First-principles data

hybrid DFT (HSE06) gives Y substituting for Sc (Y_{Sc}) in double perovskite OsScCa₂O₆ (1 in 4) (remark: not the ground state) a theoretical widest band gap in the vicinity of the Fermi level of 1.799 eV, a theoretical energy gap between occupied and unoccupied states of 1.799 eV, a net μ_spin per cell of 12 μB and a largest local spin magnetic moment μ_spin of 1.672 μB.

BEEF-vdW gives the (111) face of L12 Pd₃V (11.1 Å film) a N(E) within ~0.2 eV of EF of 1.184 states/eV per atom, a spin polarization near the Fermi level of 59.99 % and a largest local spin magnetic moment μ_spin of 1.900 μB.